Calculated properties

| Compound | Symmetry | System | Method | Remark | Result |
|---|---|---|---|---|---|
| hydroxylated bixbyite In2O3(111), with 3.4 bridging OH per nm² | - | surface In atom (bonded to 5 O, and to O of the adsorbate; 1.3 Å below the adsorbate-free surface's top heavy atom) beside reacted acetylacetone (enol) (split into C5H7O2 (on In) and H (on O)), coverage 0.56 per nm² | r²SCAN ΔSCF on r²SCAN+rVV10 geometries | its calibration, in a metal, may not carry over; other products may be lower | In 3d5/2 binding energy (referenced to the vacuum level of the adsorbate-free surface, calibrated to one measured line) 448.74 eV |
| clean RuAl(110) | - | ordered monolayer of the carboxylic acid C12H22O2 (R-COOH → RCOO* + ½ H2, R = undec-10-enyl), packing density 3.19 molecules/nm², 2 per supercell | rev-vdW-DF2 | not checked against measurements; r2SCAN+rVV10's magnetism here may be an artefact | monolayer formation energy per molecule from the uncoated substrate and the vapor (negative values favorable) -2.05 eV; monolayer formation energy per unit area from the uncoated surface and the gas (negative if favourable) -6.6 eV/nm²; substrate work function before coating 4.95 eV |
| a-In-Ga-O (cation ratio In:Ga = 3:1) | - | O atom (bonded to 1 In and 1 Ga at 1.80 to 2.07 Å), pristine, quenched model 8 | r²SCAN | such values missed their lab check; a learned potential made the glass | ¹⁷O quadrupole coupling constant (C_Q) -5.76 MHz; asymmetry ηQ of the quadrupole coupling tensor 0.78 |
| gaseous TiCl3(OiPr) | - | name: trichloro(isopropoxo)titanium | G0W0@ωB97X-D3(BJ)//ωB97X-D3(BJ) | not checked against measurements | IE of occupied level 7, numbered from the top with degenerate levels merged 12.9 eV; IE of occupied level 8, numbered from the top with degenerate levels merged 13.3 eV; IE of occupied level 9, numbered from the top with degenerate levels merged 13.6 eV; IE of occupied level 10, numbered from the top with degenerate levels merged 13.9 eV; IE of occupied level 11, numbered from the top with degenerate levels merged 14.4 eV; IE of occupied level 12, numbered from the top with degenerate levels merged 14.5 eV |
| CH₃CH(CH₃)NH* → CH₃CH(CH₃)N* + H* on Co/Si-terminated CoSi₂(110) | - | - | optB88-vdW//rev-vdW-DF2 | the same calculation in rev-vdW-DF2 missed its lab check | activation barrier relative to the adsorbed reactant 1.14 eV |
| Ga-doped wurtzite CdS (P6₃mc) with Ga on 2.78% of the Cd sites (5.5×10²⁰ cm⁻³) | - | periodically repeated neutral impurity, at the pure host's r2SCAN+rVV10 lattice constants, SOC not included | TASK on r²SCAN geometries | not checked against measurements | EF relative to the CB edge 0.781 eV |
| Y,Cl-codoped polar orthorhombic ZrO₂ (Pca2₁) with Y on 6.25% of cation sites and Cl on 3.12% of anion sites | - | stress-free, single Zr₃₀Y₂O₆₂Cl₂ special quasirandom structure, collective polarization reversal through the Pbcm intermediate with oxygen crossing the cation planes | PBEsol | the same calculation in r2SCAN+rVV10 missed its lab check; real films switch at far lower fields | theoretical intrinsic coercivity from the steepest slope of the polarization-reversal path, forward 12.7 MV/cm; intrinsic Ec from the steepest slope of the path (backward) 12.4 MV/cm |
| fluorine-terminated m-ZrO₂(-111) with a F surface density of 18.0 nm⁻² | - | reaction Zr* + TMEDA(g) → Zr(TMEDA)* (TMEDA = tetramethylethylenediamine) at a top Zr atom (originally bonded to 6 F; already out on the surface, 6.4 Å from its lattice site), on a reconstructed surface, cell area 1.33 nm² | ωB97M-V//r²SCAN+rVV10 | not checked against measurements; the surface has many rebuilt forms, and lower ones may exist; the surface is metastable, as it has a lower form | reaction energy ΔE for taking up the ligand -2.86 eV |
| Zn,Mo-codoped polar orthorhombic ZrO₂ (Pca2₁) with 6.25% Zn and 6.25% Mo on the cation sites | - | σ = 0, one Zr₂₈Zn₂Mo₂O₆₄ SQS supercell, coherent polarization reversal with polar/spacer layer exchange | HSE06 on r²SCAN+rVV10 geometries | not checked against measurements | switching barrier Eb 14.5 meV per formula unit |
| attack of two HF on the B–O bond of BF₂-OSi(OH)₃ (borosilicate glass cluster model) in water | - | microsolvated by 3 additional H2O, c(preassociated etchant) = 1 mol/L, competing associative path, not the lowest path found | LC-ωPBE-D3(BJ)/SMD//B3LYP-D4 | this method missed its lab check; rough, as a constrained structure stands in for a saddle | Gibbs free energy barrier at 25 °C (largest rise from the reactants or any preceding minimum) 87.3 kJ/mol |
| Si₂H₆* → SiH₃SiH₂* + H* on Ni-precovered, Si-terminated NiSi₂(111) (15.6 Ni/nm²) | - | 1.15 nm² of surface per periodic cell | r²SCAN+rVV10//rev-vdW-DF2 | the same calculation in rev-vdW-DF2 missed its lab check on clean surfaces' barriers; the surface itself rearranges; an adsorbate has partly split | activation barrier relative to the adsorbed reactant 0.55 eV |
| zinc blende Si₀.₅Ge₀.₅ | - | point defect Hg_Si, an ordered alloy, charge 0, spin 1, about C3v symmetry, nucleus: Ge with 4 Si at 2.40 to 2.41 Å, 3.83 Å from the atom with the most spin, mean of 6 alike | DD-PBE0 on HSE06 geometries | the ground state is unsure | Voronoi atomic spin population ρ 0.032 electrons |
| monoclinic ZrO2 | P21/c | C on O's site next to Mg on Zr's site, charge -2, at a 3-fold site of O, C1 symmetry | RPBE at r²SCAN's lattice | - | C–O bond length at the defect 1.537 Å |
| cubic molybdenum | Im-3m | (100) cleavage through a layer of substitutional Ga on Mo sites, Ga areal density 2.52 nm⁻², i.e. 1 per 4 in-plane primitive cells, uncharged cell, interlayer spacing 1.58 Å at the cut | r²SCAN+rVV10 on r²SCAN geometries | not checked against measurements; r2SCAN probably overstates the clean faces' magnetism | relaxed work of separation W_sep (both surfaces combined) 6.73 J/m2 |
| Zn-for-Si substitution at the (011) twin boundary of MnP-structure NiSi | - | boundary loaded with 1.51 solute atoms per nm² | LAK + Landauer transport | the same calculation in r2SCAN missed its lab check on pure metals' clean boundaries; the solute hardly binds there; the solute's site lies off the boundary plane; may not be converged | ΔγGB (specific resistance change from the clean GB) 0.47 fΩ m²; Sharvin-corrected specific resistance 2.36 fΩ m²; R̄ 56.9 %; G/A (Landauer) 0.2411 ×10¹⁵ S/m² |
| bare Ta(110) | - | C atom (bonded to O and 2 C, and to Ta of the surface) of intact adsorbed acetylacetone (enol), coverage 0.81 per nm² | r²SCAN on r²SCAN+rVV10 geometries | - | ground-state Bader charge of C 0.15 e; net Bader charge of the core-ionized carbon atom, core-hole charge included -0.68 e; Bader electron gain ΔN of the adsorbate in response to core ionization (overestimates the transferred charge) 0.76 |